[r2SCAN] NbSi2 (space group P6222), In on Si's site, rich limits set by the pure elements or spontaneous vacancies, ignoring other compounds (remark: not checked against measurements): In impurity formation energy in the Nb-rich limit, referenced to bulk In = 0.95 eV, In impurity formation energy in the Si-rich limit, referenced to bulk In = 1.75 eV
[PBEsol on rescaled r²SCAN geometries] trigonal N1 Ta2 (space group P-3m1, No. 164), free-standing (01-11) nanofilm (thickness 0.47 nm), 6 atomic layers, both faces Ta-terminated and cut 0.18 Å above the next N layer: density of states at the Fermi level = 0.581 states/(eV atom)
[r2SCAN] amorphous In-Ga-Zn-O (In:Ga:Zn = 4:2:3), O atom (bonded to 3 In and 1 Ga; 2.70 Å from the defect) at an O vacancy holding one H (charge -1; as H on metal; the missing O was bonded to 2 In and 1 Ga; nearest metals In at 1.8 Å, In at 1.8 Å, Ga at 2.1 Å, In at 3.1 Å and Ga at 3.2 Å) (remark: not checked against measurements; a learned potential made the glass; it may ionize in a larger cell; metals trap two of the electrons, and in HSE06 such forms are almost never as stable as charge +1; without the cell's charged background, about 0.2 eV higher per unit of positive charge; with the core hole its sign may differ): initial-state contribution to the O 1s binding energy shift from the average over O atoms in the defect-free film = 0.38 eV, O 1s binding energy shift without final-state effects, relative to the same atom in the absence of the defect = -0.04 eV
[HISS] S on N's site with added H near the interface of SiO2 on the polar faces of GaN, 3.9 Å into the GaN from interface 1, the Ga face, (0001), of GaN against SiO2 (remark: one site in one model; not checked against measurements): E_pass (vs. H2 molecules, E_F at GaN midgap, exothermic if negative) = 1.04 eV
[r²SCAN with half a core hole] amorphous In-Zn-O with In:Zn = 1:5, O atom (of a hydroxyl; neighbours Zn at 2.01 Å (which has 4 O), Zn at 2.14 Å (4 O), In at 2.49 Å (6 O); H at 0.976 Å; 0.98 Å from the defect) at interstitial H (charge +1; as a hydroxyl; nearest metals Zn at 2.4 Å, Zn at 2.4 Å, Zn at 2.6 Å, Zn at 2.6 Å and In at 2.7 Å), 1 eV broadening, energy scale calibrated to ZnO's measured peak (remark: not checked against measurements; a learned potential made the glass): O K-edge XANES peak height (absolute cross section, peak 1 of 2) = 1.61 Mb, oxygen K-edge photoabsorption cross section at peak 2 of 2 = 0.52 Mb
[HSE06 + one-dimensional multiphonon theory] diamond cubic Si (space group Fd-3m, No. 227), carbon in an interstitial position (C(i)), net spin 1 μB at charge +1 and 0 μB at charge 0 (remark: other routes probably dominate; such values missed their lab check badly, and real capture can be far faster): hole trapping cross-section at 450 K, direct multiphonon mechanism, trap charge 0 before capture = 1e-15 cm², hole trapping coefficient at 300 K via direct multiphonon emission, trap charge state 0 prior to capture = 1e-08 cm³/s, thermal activation energy of σ_p near 300 K, hole capture by the defect in charge state 0 = 0.03 eV
[rev-vdW-DF2//r²SCAN+rVV10] clean Si0.5Ge0.5(100)-p(2×2) with asymmetric dimers after uptake of 1.6 Cl/nm², reaction Cl(g) → Cl(surface), 1.23 nm² cell (remark: r2SCAN+rVV10 missed its lab check on metals; one random arrangement of the alloy): mean ΔE_rxn from zero up to this coverage = -3.75 eV
[r2SCAN] amorphous In-Ga-O with In:Ga = 1:1, In atom (bonded to 4 O at 2.01 to 2.15 Å), defect-free, quenched sample 6 (remark: such values missed their lab check, which had only other elements; a learned potential made the glass): ¹¹⁵In quadrupolar coupling constant C_Q = 329 MHz, asymmetry parameter of the nuclear quadrupole interaction = 0.68
[HISS] quartz (SiO2) (space group P3221, No. 154), aluminum dopant on a silicon site adjacent to a zirconium dopant on a silicon site (Al(Si)–Zr(Si)), net spin 2 μB at charge +1 and 1 μB at charge 0, in a metastable form at charge 0 (remark: it has rearranged away from the named sites; the same atoms are lower as another defect; one vibration describes it poorly; such values missed their lab check): ħω_eff, charge state q = +1, along the +1/0 configuration coordinate = 32 meV, electron–phonon coupling strength (Huang–Rhys factor) in charge state 0, from the geometry of charge state +1 = 73, ħω_eff, charge state q = 0, along the +1/0 configuration coordinate = 33 meV
[optB88-vdW//rev-vdW-DF2] the reaction Ir(cyclo[CCHCHCHCH])* → Ir* + cyclo[CCHCHCHCH]* on Si-terminated IrSi(011) (axes b < a < c) precovered with 15.3 Si per nm², 1.57 nm² cell (remark: the same calculation in rev-vdW-DF2 missed its lab check on clean surfaces' barriers; the saddle has no imaginary mode on a rigid slab; the layer is metastable): change in apparent activation energy relative to the clean surface, both measured from the gas phase = -1.60 eV
[TASK on r²SCAN geometries] Zn-doped SiGe (F-43m, 6.25% of Si sites substituted, 1.5×10²¹ cm⁻³), ordered alloy, periodic array of neutral dopants, at the undoped r2SCAN lattice, no spin-orbit coupling (remark: not checked against measurements): Fermi level depth below the valence band maximum (undoped host, rigid-band approximation, same hole concentration) = 0.744 eV, D(E_F) for rigid bands of the pure host at matched hole density = 7e+21 per eV per cm³
[HSE06] YAG (Y3Al5O12) (space group Ia-3d), Nb on Al's site, on the 16a site with 6 O neighbours at a mean 1.92 Å: max. stable charge state q = 2 e
[r2SCAN] S_Ni at the CSL interface between NiAl(110) and wurtzite AlN(000-1) with N termination of the AlN, one solute atom per 0.93 nm², matched at 8:11 surface cells, rotated by 12.4°, AlN strained by 3.7% and -2.7% (remark: not checked against measurements; an idealized interface, with no sites tried inside the AlN; the solute relaxes over 1 Å off that site): min E_seg vs. substitutional solute in bulk NiAl (E_seg < 0: segregation favored) = -3.44 eV
[rev-vdW-DF2] (CH3)2NNH2 adsorbed on the Ru(0001) surface precovered with 5.9 × 10^14 CH3/cm², 1.02 nm² cell (remark: this method missed its lab check on clean surfaces): surface binding energy of the adsorbate, E_b (negative if bound) = -0.92 eV, E_ads − E_ads(clean surface), positive if weaker = 0.88 eV
[r2SCAN] amorphous In-Ga-Zn oxide (In:Ga:Zn = 5:1:3), Zn atom (bonded to 5 O; 3.87 Å from the defect) at an O vacancy holding one H (charge +1; as H on metal; the missing O was bonded to 2 In and 2 Zn; nearest metals Zn at 1.8 Å, In at 2.2 Å, In at 2.2 Å, Zn at 2.9 Å and Zn at 3.5 Å) (remark: not checked against measurements; a learned potential made the glass; without the cell's charged background, about 0.2 eV higher per unit of positive charge; with the core hole its sign may differ): initial-state contribution to the Zn 1s binding energy shift from the average over Zn atoms in the defect-free film = 0.05 eV, Zn 1s binding energy shift without final-state effects, relative to the same atom in the absence of the defect = -0.01 eV
[PBEsol ΔSCF on r²SCAN geometries] zinc-blende GaAs (space group F-43m, No. 216), tin dopant on a gallium site adjacent to an arsenic vacancy defect (Sn(Ga)–Vac(As)), charge 0, atom: Sn with 3 As at 2.68 to 2.72 Å, part of the defect (remark: such values missed their lab check, which had only other elements; one k-point can split like atoms by about 0.3 eV; less sure, as charge may have moved towards the hole): Sn 3d core-level binding energy shift relative to substitutional Sn on the Ga site in charge state +1 = -1.00 eV
[r²SCAN ΔSCF on HSE06 geometries] amorphous ZrO2 on amorphous Al2O3, Zr atom (bonded to 6 O at 2.01 to 2.15 Å; 2.2 Å from the defect's centre; 4.7 Å into the amorphous ZrO2 from the other interface) at an O vacancy (charge +2; 5.5 Å into the amorphous ZrO2 from the interface) in a stack (remark: atoms' shifts narrowly missed their lab check; one small model of the interface; includes a wider rearrangement of the stack): Zr 3d core-level shift relative to the same atom in the defect-free structure = 0.15 eV
[PBEsol ΔSCF on HSE06 geometries] ZrO2/SiO2 gate stack on Si(001), O atom (bonded to 2 Si at 1.63 to 1.64 Å with an angle of 166°; 2.8 Å from the defect's centre; 2.8 Å into the amorphous SiO2 from the Si/SiO2 interface at the channel's upper face) at interstitial H (charge 0; spin moment 1 μB; 1.3 Å into the amorphous SiO2 from the Si/SiO2 interface at the channel's upper face) in a stack (remark: atoms' shifts narrowly missed their lab check; one small model of the interface): O 1s ΔBE, initial-state part (with defect minus without, same atom) = 0.02 eV, O 1s ΔBE, final-state part (with defect minus without, same atom) = -0.05 eV
[DD-RSH-CAM] beta-Ga2O3 (space group C2/m, No. 12), cobalt dopant on a gallium site (Co(Ga)), on the 4i site with 6 O neighbours at a mean 2.00 Å (remark: this method missed its lab check on levels): emission FWHM at 300 K for hole capture in charge state -1 = 0.71 eV
[ωB97M-V/C-PCM//B3LYP-D4] Ge–N bond cleavage in GeF3-NHGe(OH)3 (a cluster model of an oxidized germanium nitride surface) by HCl in aqueous solution, 3 further explicit waters, etchant at 1 mol/L, its parts already together, associative path (remark: this method missed its lab check; no saddle was found, so a constrained structure stands in for it): free-energy difference at 25 °C (fifth transition state, with Ge–N cleavage, minus separated reactants) = -17.2 kJ mol⁻¹
[binary-encounter-Bethe (BEB) theory on G0W0 levels//ωB97X-D3(BJ)] gaseous Hf(SiH3)4, name: tetrakis(silyl)hafnium (remark: not checked against measurements): σ_ion (total, electron impact, 10 eV) = 0.457 Å², σ_ion (total, electron impact, 12 eV) = 1.88 Å², σ_ion (total, electron impact, 15 eV) = 6.23 Å², σ_ion (total, electron impact, 20 eV) = 12.9 Å², σ_ion (total, electron impact, 30 eV) = 20.8 Å², σ_ion (total, electron impact, 50 eV) = 24.8 Å²
[HSE06 on r²SCAN geometries] amorphous In-Ga-Zn oxide (In:Ga:Zn = 3:2:1), O atom (bonded to 3 In; 2.97 Å from the defect) at an O vacancy (charge 0; the missing O was bonded to 1 In, 1 Ga and 1 Zn; nearest metals Zn at 1.5 Å, Ga at 1.7 Å, In at 2.5 Å, In at 3.1 Å and Ga at 3.4 Å) (remark: such values missed their lab check; a learned potential made the glass): C_Q(¹⁷O) = 5.86 MHz
[r2SCAN] CoSi2 (space group Fm-3m), dissolved Be, rich limits set by the pure elements or spontaneous vacancies, ignoring other compounds (remark: not checked against measurements): equilibrium E_a for interstitial diffusion from the ground-state site, Co-rich = 2.57 eV, equilibrium E_a for interstitial diffusion from the ground-state site, Si-rich = 3.11 eV
[PBEsol] Ta at the Σ5 (001) twist grain boundary in fcc Cu, one solute atom per 0.64 nm² (remark: the same calculation in r2SCAN missed its lab check): ΔE_seg for the most stable segregation site, bulk Cu substitutional reference (negative = attractive) = -0.49 eV
[r2SCAN] zinc-blende GaP, nitrogen dopant on a phosphorus site adjacent to hydrogen in an interstitial position (N(P)–H(i)), charge -1, atom: N with 4 Ga at 1.99 to 2.09 Å, part of the defect: net Bader charge on N in the ground state = -1.36 e
[r²SCAN+rVV10] amorphous CaMgSi2O6 network, one triplet O2 molecule, at one cell's bottleneck, in a ring of 2 Ca, 4 Si and 6 O atoms, centred 1.47 Å from the nearest atom of the undisturbed glass, closest contact O to O 2.34 Å (remark: a learned potential made the glass; bonds of the glass change; the search can miss sites where the gas takes an electron or reacts): length of the diffusive jump over the energy barrier = 1.6 angstrom, maximum net displacement of a glass atom in the jump over the barrier = 0.5 angstrom, E_TS − E(shallower site) for that single hop at coarser settings = 0.10 eV, saddle-point energy of that single hop relative to its lower-energy endpoint (lower-precision settings) = 0.11 eV
[r2SCAN] Zn-substituted polar orthorhombic Hf0.5Zr0.5O2 with Zn on 3.12% of cation sites and 1.56% of the O sites vacant to compensate it, (111) film at +2% biaxial strain, one quasi-random Zr16Hf15ZnO63 cell, uniform polarization reversal with oxygen crossing the cation planes, through Pbcm (remark: not checked against measurements): switching barrier E_b = 164.7 meV per formula unit, energy of the polarization-reversed state with respect to the starting state, for a fixed dopant arrangement = -2.4 meV per formula unit, spontaneous polarisation along c, taken as half the switched charge = 72.0 μC/cm2
[rev-vdW-DF2] step Mo(CO)6* + O* → Mo(CO)5* + CO2* on Mo(321) with a preadsorbed O coverage of 10.8 nm⁻², 1.67 nm² cell (remark: this method missed its lab check on clean surfaces' barriers; the barrier may be too high, as the path starts above the reactants' lowest state; it binds differently on the clean surface; the clean surface's cell may differ in width): change in apparent activation energy relative to the clean surface, both measured from the gas phase = 6.82 eV
[r²SCAN+rVV10 on rev-vdW-DF2 geometries] bare (100)-oriented TiN surface, ordered monolayer of C6H6O (R-OH → RO* + ½ H2, R = phenyl), 3.2 molecules per nm², 2 per cell (remark: this kind of calculation missed its lab check; such changes were mostly too negative; a ring has leant over, and binds through its carbons): overlayer-induced change in work function ΔW = 1.08 eV
[r²SCAN on HSE06 geometries] alpha-Al2O3 (space group R-3c), Mg on Al's site next to Zr on Al's site, charge +1, spin 1/2, about C1 symmetry, nucleus: Al with 6 O at 1.81 to 2.01 Å, 1.84 Å from the atom with the most spin: ²⁷Al C_Q = -3.64 MHz, net spin within the atom's Voronoi cell = -0.007 electrons
[RPBE] a single Au adatom on W(110) under 3% of biaxial tension (remark: not checked against measurements): E_a for hopping along the fast-diffusion direction = 0.189 eV
[harmonic transition-state theory on r²SCAN+rVV10//rev-vdW-DF2] the reaction MoH2Cp2* → MoHCp2* + H* on Si-terminated tetragonal MoSi2(112) precovered with 7.3 H per nm², 1.65 nm² cell (remark: the same calculation in rev-vdW-DF2 missed its lab check on clean surfaces' barriers; the surface itself rearranges; any barrier to entering the layer is left out; may be too fast, as any rise to the separated fragments isn't counted): common logarithm of the reaction probability per surface collision from the gas phase at 300 °C, layer blocking not included = 0.0